Q: What does r2SCAN+U give for monoclinic V₂Sc₂MgO₈ (C2)?
A: The single-crystal elastic constant C11 is 281 GPa, the single-crystal elastic constant C12 is 65.3 GPa, the single-crystal elastic constant C13 is 88.1 GPa, the single-crystal elastic constant C22 is 129 GPa, the single-crystal elastic constant C23 is 78.2 GPa and the single-crystal elastic constant C33 is 242 GPa.

Task: estimate the r2SCAN meta-GGA result for Zr5In3B (P63/mcm).
Answer: ΔE_f -0.51 eV atom⁻¹